Computed values

cubic indium(III) phosphide (space group F4̄3m), Nb-for-In substitution, charge state +2; r²SCAN; Nb displacement from the ideal lattice site: 0.00 Å
gaseous CrF4; ωB97M(2)//PBE0-D3(BJ); broken-symmetry singlet–triplet energy difference, E(BS singlet) − E(triplet): 56.1 kJ/mol
β-trisilicon tetranitride, interstitial Pd, in the lowest-energy configuration along its migration path; r²SCAN (remark: not checked against measurements); relaxation volume in charge state 0: 3.1 Å^3
the second transition state in the aqueous oxidation of the Si-H bond of Si(GeH3)F2-H (a cluster model of SiGe) by peracetic acid, 3 further explicit waters, etchant at 1 mol/L, multistep oxidation; at this point: H-O forms, Si-H breaks, O-O breaks and H transfer; ωB97M-V/SMD//B3LYP-D4; Wiberg bond order between the central Si and the leaving H: 0.59; net atomic charge of the silicon centre from intrinsic atomic orbitals: 1.43 e; intrinsic atomic orbital (IAO) charge of the departing hydrogen: -0.19 e
(110)-oriented silicon with hydrogen surface termination outside the reaction site, band of the Si-H stretch of SiH2 bonded to Cl and Ge (2 modes per cell) at the reacting site before the step SiH2Cl* → SiH* + HCl(g) (at two bonded surface atoms (Ge-SiH2Cl and Ge-H)), simulation cell of 1.3 nm²; PBEsol (remark: not checked against measurements; rough, from few k-points); IR intensity per cell summed over both in-plane directions: 280 km/mol
polar orthorhombic ZrO₂ (space group 29) with cation-site Ba at 3.12% and compensating O vacancies on 1.56% of the O sublattice, (001) epitaxial film, +1% biaxial strain, alloy modeled by one Zr₃₁BaO₆₃ SQS, polarization reversal of 32 formula units along the lowest path found without constraints; r²SCAN+rVV10 (remark: not checked against measurements); ΔEsw (switching barrier): 33.1 meV per formula unit
gas-phase reaction ZnHF → Zn + HF; transition-state theory on ωB97M-V//PBE0-D3(BJ) (remark: not checked against measurements); log10 of the HPL rate constant k∞ in s⁻¹ at 200 °C: -17.2; log10 of the HPL rate constant k∞ in s⁻¹ at 300 °C: -11.7; log10 of the HPL rate constant k∞ in s⁻¹ at 400 °C: -7.8
gas-phase dissociative electron attachment e⁻ + FeCpCl(CO)2 → FeCl(CO)2 + Cp⁻; B2GP-PLYP-D3(BJ)//ωB97X-D3(BJ) (remark: not checked against measurements; a ground state's spin is unsure; spin-contaminated); 0 K thermochemical limit for the reaction: 1.49 eV
Co(0001) with adsorbed BOC(CH₃)(CHC(CH₃)(O)); rev-vdW-DF2 (remark: some starts fell apart, so it may be short-lived); net atoms-in-molecules (AIM) charge of the adsorbate: -0.71 e; work function change upon adsorption at one adsorbate per 0.85 nm²: -0.82 eV; harmonic ν_max of the adsorbate: 3021 cm⁻¹
fluorinated HfO₂(1̄11) (monoclinic, rearranged, with F) following O → 2 F substitution at 1.5 sites/nm², cell area 1.31 nm²; RPBE//r²SCAN+rVV10 (remark: a rebuilt layer, which a real surface needn't reach); modification-induced vacuum level shift, measured against the potential deep inside the slab: 0.23 eV
antipolar orthorhombic (Pbca) Hf0.5Zr0.5O2 with Si on 6.25% of the cation sites, clamped to the polar phase's (001) plane at +2% biaxial strain, in its own lowest orientation, one quasi-random Hf15Zr15Si2O64 cell; r²SCAN+rVV10 (remark: not checked against measurements); total energy referenced to the monoclinic film: 95.4 meV per formula unit
a-Al₂O₃ with a surface OH coverage of 7.2 per nm², reaction O-H* + MoCl5 → O-MoCl4* + HCl at a full inhibitor layer of butyltrihydroxysilane (bound by Si(nBu)(OH)3 + OH* → SiC4H11O3* + H2O; 3.6 per nm²), less one molecule per cell,, supercell area of 1.11 nm²; HSE06-D3(BJ)//r²SCAN+rVV10 (remark: not checked against measurements; a product has no bond to the surface, and might desorb; one patch of a glass that a learned potential made; the reference layer relaxed to a lower form; the separated products may be too high; the slab has a lower form); reaction energy between isolated reactants and isolated products: -1.65 eV
elementary step C₂H₆* → 2CH₃* on RhAl(110) (Al/Rh-terminated); harmonic transition-state theory on rev-vdW-DF2 (remark: this method missed its lab check on barriers); log10 of the rate constant of the forward reaction in s⁻¹ at 200 °C: -12.6; log10 of the rate constant of the forward reaction in s⁻¹ at 300 °C: -8.4; log10 of the rate constant of the forward reaction in s⁻¹ at 400 °C: -5.5; log10(k_rev/s⁻¹) at 300 °C, per site at unit coverages: -2.8; log10 of the probability of reaction per surface impingement from the gas at 300 °C: -20.5
clean Si(001)-2×1, with its top layer of P, neutral Sn atom on Si's site, simulation cell of area 2.36 nm²; HSE06-D3(BJ)//r²SCAN+rVV10 (remark: its k-points omit Γ, so the gap may be too wide); calculated gap of the thin slab with its surface states (with Sn in the fourth atomic layer (between the dimer rows)): 1.61 eV; highest occupied level of the slab (with Sn in the fourth atomic layer (between the dimer rows), relative to vacuum): -6.05 eV; lowest unoccupied level of the slab (with Sn in the fourth atomic layer (between the dimer rows), relative to vacuum): -4.44 eV; calculated gap of the thin slab with its surface states (with Sn in the fourth atomic layer (under a dimer row)): 1.62 eV; highest occupied level of the slab (with Sn in the fourth atomic layer (under a dimer row), relative to vacuum): -6.08 eV; lowest unoccupied level of the slab (with Sn in the fourth atomic layer (under a dimer row), relative to vacuum): -4.46 eV
CH adsorbed on the Al/Co-terminated CoAl(110) surface; rev-vdW-DF2 (remark: this method missed its lab check); formation energy relative to CH₄(g) and H₂(g): 0.88 eV
t-phase HfO₂ (space group P42/nmc) with 6.25 cation% La and 6.25 cation% Ta, epitaxially strained to the (001) plane of the polar phase at -2% biaxial strain, in its own lowest-energy orientation, single Hf₂₈La₂Ta₂O₆₄ SQS; r²SCAN+rVV10 (remark: the tetragonal cell is distorted, and is tetragonal only on average); calculated density: 10.246 g/cm^3; effective polar phonon frequency: 250 cm⁻¹
a-SiO₂ with a surface OH coverage of 4.1 per nm², reaction [C2H3O2]* + Hf(NO3)4 → NO3* + [C2H3O2]Hf(NO3)3 at a full inhibitor layer of acetic acid (bound by AcOH + OH* → C2H3O2* + H2O; 3.4 per nm²), 1.45 nm² periodic slab, gas held at 10 Pa; transition-state theory on ωB97M-V//r²SCAN+rVV10 (remark: not checked against measurements; an unconfirmed saddle; one patch of a glass that a learned potential made; the slab has a lower form; with estimated vibrations); log10 of net reaction events per site per second at 150 °C, disregarding competing reactions: -9.0; log10 of net reaction events per site per second at 250 °C, disregarding competing reactions: -6.7; log10 of net reaction events per site per second at 350 °C, disregarding competing reactions: -6.2
low-density a-InGaZnO₄ (ρ = 5.24 g/cm³), O atom (bonded to 3 In and 1 Zn; 2.71 Å from the defect) at an O vacancy (charge 0; the missing O was bonded to 2 In and 2 Zn; nearest metals In at 1.8 Å, In at 2.2 Å, Zn at 2.5 Å and Zn at 2.6 Å); HSE06 on r²SCAN geometries (remark: such values missed their lab check; a learned potential made the glass); ¹⁷O QCC (C_Q): -1.75 MHz
a-InGaZnO (In:Ga:Zn = 3:1:1), O atom (bonded to 1 In, 1 Ga and 2 Zn; 2.74 Å from the defect) at interstitial H (charge -1; as H on metal; nearest metals In at 1.9 Å, In at 1.9 Å, Ga at 2.7 Å, Zn at 3.0 Å and Zn at 3.0 Å); r²SCAN (remark: such values missed their lab check; a learned potential made the glass; usually not the lowest form at this charge; includes a lasting rearrangement of the glass); ¹⁷O QCC (C_Q): -2.35 MHz; quadrupolar asymmetry parameter ηQ: 0.74
Si3Ge (P-4m2) with N on 2.08% of the Si sites (7.5×10²⁰ cm⁻³), ordered alloy, periodic array of neutral dopants, site beside 4 Si, at the undoped r2SCAN lattice, site symmetry m, no spin-orbit coupling; LAK on r²SCAN geometries (remark: not checked against measurements); energy of the conduction valley at 0.33 of the way from Γ to Z relative to the band edge (undoped host): 0.156 eV
YAl₃N₄ (space group Cm), Zr-for-Y substitution, ordered alloy; r²SCAN; unpaired electron number in the q = +1 state: 0.0; unpaired electron number in the q = 0 state: 1
ligand-loss step Ni(cyclo[C(CHCH₃)CHCHCHCH])(ad) → cyclo[C(CHCH₃)CHCHCHCH](ad) + Ni(ad) on the Al/Ni-terminated (110) facet of NiAl; harmonic transition-state theory on r²SCAN+rVV10//rev-vdW-DF2 (remark: the same calculation in rev-vdW-DF2 missed its lab check on barriers; DFT didn't follow the whole path); log10 of the rate constant of the forward reaction in s⁻¹ at 200 °C: -1.9; log10 of the rate constant of the forward reaction in s⁻¹ at 300 °C: 0.7; log10 of the rate constant of the forward reaction in s⁻¹ at 400 °C: 2.6; log10(k_rev/s⁻¹) at 300 °C, per site at unit coverages: 9.8
bare Ge(111), with adatoms and rest atoms (2×2), recoil ejection of Ge from the surface, kick along the outward normal to the Ge atom, which has 3 Ge-Ge bonds to the surface and lies 0.73 Å below the highest atom, 1.66 nm² cell at 0 K; PBEsol on r²SCAN geometries (remark: the same calculation in r2SCAN missed its lab check on differences between elements' cohesive energies); unrelaxed removal energy of neutral Ge (all atoms fixed): 5.34 eV
monoclinic ZrO₂, space group P21/c, doped with magnesium (9.38% of cation sites) and containing 4.69% compensating oxygen vacancies, zero pressure, one Zr₂₉Mg₃O₆₁ SQS; r²SCAN+rVV10; average Born effective charge of Mg: 2.26 e; average Born effective charge of Zr: 5.17 e; average Born effective charge of O: -2.57 e
thermal ALD of Ru on Ru(0001) from Ru(PhEt)(chd), then H2O, doses: 10 Pa for 2 s then 100 Pa for 10 s, with 5 s purges, PhEt: ethylbenzene, chd: 1,3-cyclohexadiene; a mean-field microkinetic model on optB88-vdW//rev-vdW-DF2 (worse than guessing on published processes) (remark: this model missed its lab check; the model has no sink for the precursor's carbon, so any that stays limits growth; no growth of Ru, with solid C favoured; that may be false, as this functional puts deposition too far uphill; deposition starts late, within 200 more cycles); net Ru deposition per ALD cycle at 300 °C: 0.00 atoms/nm²
gas-phase abstraction Pt(CH3)2(cod) + CH3 → Pt(CH2)(CH3)(cod) + CH4, cod: 1,5-cyclooctadiene; transition-state theory with Eckart tunneling on r²SCAN-D4//ωB97X-D3(BJ) (remark: not checked against measurements); log₁₀ of the second-order rate constant (cm³ molecule⁻¹ s⁻¹) in the infinite-pressure limit at 100 °C: -16.4; log₁₀ of the second-order rate constant (cm³ molecule⁻¹ s⁻¹) in the infinite-pressure limit at 200 °C: -15.8; log₁₀ of the second-order rate constant (cm³ molecule⁻¹ s⁻¹) in the infinite-pressure limit at 300 °C: -15.4; log₁₀ of the second-order rate constant (cm³ molecule⁻¹ s⁻¹) in the infinite-pressure limit at 400 °C: -15.0
an isolated pair of neutral Ca and W atoms, lowest electronic state found, relative to the separate atoms; scalar-relativistic r²SCAN (remark: not checked against measurements); pair potential V(r) at r = 0.3 Å: 8435.3 eV; pair potential V(r) at r = 0.35 Å: 5630.7 eV; pair potential V(r) at r = 0.4 Å: 3865.4 eV; pair potential V(r) at r = 0.45 Å: 2703.7 eV; pair potential V(r) at r = 0.5 Å: 1937.3 eV; pair potential V(r) at r = 0.6 Å: 1066.3 eV
reaction [Y(NH₃)(H₂O)₇]³⁺ ⇌ [Y(NH₃)(OH)(H₂O)₆]²⁺ + H⁺ in aqueous solution; ωB97M-V/SMD//B3LYP-D4 with no outer waters and a literature proton hydration energy (remark: this method missed its lab check; the method's mean absolute error on like measurements is 4.1 log units); −log Ka at 25 °C: 7.3; standard molar Gibbs energy of reaction at 25 °C: 41.6 kJ/mol
aqueous equilibrium [Ce(H2O)8]³⁺ + NH3 ⇌ [Ce(NH3)(H2O)8]³⁺; r²SCAN-D4/SMD//B3LYP-D4 with 12 explicit outer waters (remark: the same calculation in ωB97M-V/SMD missed its lab check; the method's mean absolute error on like measurements is 1.9 log units; Ce's f orbital was held fixed, which can move it by several kJ/mol); lg K for complex formation at 25 °C: 3.1
W(NtBu)2(NMe2)2 adsorbed on TiN(111), with a full layer of NH in the places of the next N, adsorbed as the whole molecule, 0.68 per square nanometre; rev-vdW-DF2 (remark: not checked against measurements; an idealized termination); E_ads (negative for stable adsorption): -0.82 eV
Br-loss channel forming GeI⁻ in DEA to gaseous GeBrI; r²SCAN-D4//ωB97X-D3(BJ) (remark: not checked against measurements); 0 K thermochemical limit for the reaction: 1.85 eV
reaction of the OH⁻ anion with Zr(OH)₂F–OZr(OH)₃ (model compound for ZrO₂) that cleaves the Zr–O linkage in water, reactants plus 3 explicit H2O, etchant conc. 1 M, hydrolysis route; LC-ωPBE-D3(BJ)/SMD//B3LYP-D4 (remark: this method missed its lab check; includes the metal's uptake of water; the metal may hold too few waters; forms with a further bridge, which can be much lower, were left out); Gibbs free energy of the reactant complex relative to the separated reactants at 25 °C: -99.3 kJ/mol; transition-state Gibbs energy with respect to the separated reactants (Zr–O scission, 25 °C): -44.2 kJ/mol; free energy of the product complex with respect to the isolated reactants at 25 °C: -81.3 kJ/mol